In-Ga-Zn oxide (amorphous, 4:2:3 metal atomic ratio), O atom (bonded to 3 In and 1 Zn at 2.05 to 2.40 Å), pristine, quenched model 2 | r2SCAN with semicore states (remark: such values missed their lab check; a learned potential made the glass) | ¹⁷O QCC (C_Q): 4.57 MHz
In-Ga-Zn oxide (amorphous, 5:1:6 metal atomic ratio), O atom (bonded to 1 In and 2 Zn at 1.97 to 2.09 Å), pristine, quenched model 3 | r2SCAN with semicore states (remark: such values missed their lab check; a learned potential made the glass; the sign means little, as η is near 1) | ¹⁷O QCC (C_Q): 2.52 MHz
In-Ga-Zn oxide (amorphous, 2:1:3 metal atomic ratio), O atom (bonded to 2 Ga and 1 Zn; to 1 In, 2 Ga and 1 Zn without the defect; 2.54 Å from the defect) at interstitial H (charge -1; as a hydroxyl; nearest metals Zn at 2.5 Å, Zn at 2.5 Å, Zn at 2.6 Å, In at 2.7 Å and In at 2.7 Å) | HSE06 on r2SCAN geometries (remark: such values missed their lab check; a learned potential made the glass; metals trap two of the electrons, and in HSE06 such forms are almost never as stable as charge +1; includes a lasting rearrangement of the glass) | ¹⁷O QCC (C_Q): 4.33 MHz
In-Ga-Zn oxide (amorphous, 1:3:2 metal atomic ratio), O atom (bonded to 1 In and 2 Ga; 2.46 Å from the defect) at an O vacancy (charge 0; the missing O was bonded to 2 In and 1 Ga; nearest metals In at 1.6 Å, Ga at 1.9 Å, In at 2.0 Å, Ga at 3.2 Å and Ga at 3.2 Å) | LAK on r2SCAN geometries (remark: such values missed their lab check; a learned potential made the glass) | ¹⁷O QCC (C_Q): 5.09 MHz
amorphous form of InGaZnO₄, O atom (bonded to 3 In and 1 Zn at 2.02 to 2.27 Å), pristine, quenched model 2 | LAK on r2SCAN geometries (remark: such values missed their lab check; a learned potential made the glass) | ¹⁷O QCC (C_Q): 0.66 MHz
In-Ga-Zn oxide (amorphous, 2:1:2 metal atomic ratio), O atom (bonded to 1 In, 1 Ga and 1 Zn; 2.80 Å from the defect) at interstitial H (charge +1; as a hydroxyl; nearest metals Zn at 2.5 Å, Zn at 2.5 Å, Zn at 2.5 Å, In at 2.6 Å and In at 2.7 Å) | LAK on r2SCAN geometries (remark: such values missed their lab check; a learned potential made the glass; the structure isn't a minimum in HSE06) | ¹⁷O QCC (C_Q): 3.80 MHz
In-Ga-Zn oxide (amorphous, 5:1:3 metal atomic ratio), O atom (bonded to 2 In and 2 Zn at 1.99 to 2.23 Å) (the lower in coupling of 2 such), pristine, quenched model 4 | HSE06 on r2SCAN geometries (remark: such values missed their lab check; a learned potential made the glass; the sign means little, as η is near 1) | ¹⁷O QCC (C_Q): -2.87 MHz
gallium zinc oxide (amorphous, 5 Ga per 1 Zn), O atom (bonded to 2 Ga and 1 Zn; 2.80 Å from the defect) at an O vacancy holding one H (charge -1; as H on metal; the missing O was bonded to 3 Ga; nearest metals Ga at 1.3 Å, Ga at 2.0 Å, Ga at 2.4 Å, Ga at 3.0 Å and Ga at 3.5 Å) | DFT (r2SCAN) (remark: such values missed their lab check; a learned potential made the glass; metals trap two of the electrons, and in HSE06 such forms are almost never as stable as charge +1) | ¹⁷O QCC (C_Q): 4.97 MHz | EFG asymmetry parameter η: 0.06